r²SCAN with HSE06 band edges gives I substituting for P in ordered Ga0.75Al0.25P (P-43m, No. 215) (an ordered alloy) (remark: such peaks were too low in GaN) an emission peak if radiative (hole capture at charge 0) of 1.37 eV.